compound	space group	case	theory	remark	result
C1 N4 Si2	No. 41	Zn atom occupying a Si lattice site	r2SCAN	-	number of unpaired electrons per defect of charge -1 1; number of unpaired electrons per defect of charge -2 0.0
rutile GeO₂	-	N–N defect pair (N_O–N_O), charge 0, spin 1, about C2h symmetry, nucleus: O with 3 Ge at 1.86 to 1.91 Å, 2.89 Å from the atom with the most spin, mean of 4 alike	PBEsol on HSE06 geometries	-	isotropic part of the ¹⁷O hyperfine tensor 1.22 MHz; anisotropic ¹⁷O hyperfine coupling constant b (A∥ = a + 2b) 0.18 MHz; eQV_zz/h at the ¹⁷O nucleus 7.59 MHz; spin density integrated over the atom's Voronoi cell -0.002 electrons
Rh interstitial in a-GeO₂	-	q = +1, cell-to-cell mean	HSE06 on r2SCAN geometries	not checked against measurements; a learned potential made the glass	diffusion barrier for 10 Å of travel starting at the global-minimum site 1.24 eV
a-InZnO (In:Zn = 1:5)	-	In atom (bonded to 6 O; to 5 O without the defect; 2.63 Å from the defect) at interstitial H (charge -1; as a hydroxyl; nearest metals Zn at 2.3 Å, Zn at 2.3 Å, Zn at 2.6 Å, In at 2.6 Å and In at 2.6 Å)	HSE06 on r2SCAN geometries	such values missed their lab check, which had only other elements; a learned potential made the glass; metals trap two of the electrons, and in HSE06 such forms are almost never as stable as charge +1	indium-115 quadrupolar coupling C_Q 125 MHz
an extra Ti atom in amorphous HfSiO4	-	charge 0, mean over cells	PBEsol on r2SCAN geometries	not checked against measurements; a learned potential made the glass; charge or spin leaves the guest in some cells	diffusion barrier for 10 Å of travel starting at the global-minimum site 2.06 eV
diamond cubic Si	-	Sn–Ni defect pair (Sn_Si–Niᵢ), M_tot = 1 μ_B at q = +1, M_tot = 0 μ_B at q = 0	r2SCAN + one-dimensional multiphonon theory with HSE06 coupling	the pair isn't bound at some charges; one charge would lose its carrier to a band; depends on the cell's size; such values missed their lab check badly, and real capture can be far faster	direct nonradiative multiphonon hole capture cross section at T = 300 K, initial charge state 0 1.6e-17 cm²
vapor-phase conversion of Ti(CH₃)Cl₃ to Ti(CH₃N(CH₃)NH)(CH₃)Cl₂ by protonolysis with (CH₃)₂NNH₂ (byproduct HCl)	-	-	ωB97X-D3(BJ)	-	ΔS‡ (298 K, 1 bar, singlet path, vs. separated reactants) -193.9 J/(mol K); ZPVE term in the enthalpy barrier for the singlet channel with respect to infinitely separated reactants 1.2 kJ mol⁻¹
hydroxylated monoclinic HfO2(-111), with 2.3 terminal OH, 2.3 bridging OH and 2.3 H2O per nm²	-	surface Hf atom (bonded to 6 O, and to N of the adsorbate; 1.9 Å below the adsorbate-free surface's top heavy atom) beside intact adsorbed Hf(NMe2)4, coverage 0.76 per nm²	r2SCAN on r2SCAN+rVV10 geometries	at best metastable, as a reacted form is lower; a bond of the surface opens	ground-state partial charge on Hf from Bader analysis 2.65 e; Bader charge on Hf in the core-hole state, including the charge of the hole 2.76 e